Simulation summary

compound & case & functional & remark & log10(k_rev/s⁻¹) at 300 °C, per site at unit coverages \\
\hline
bond-breaking step HCOOH* → CHOH* + oxygen adatom on ruthenium (101̄5) with a preadsorbed CO density of 8.9 nm⁻² & 1.35 nm² surface supercell & harmonic transition-state theory on RPBE//rev-vdW-DF2 & the layer rearranges into a higher form than its reference, and a lower one may exist; the barrier may be too high, as the path starts above the reactants' lowest state; the search may have missed a lower arrangement of the layer & 4.5 \\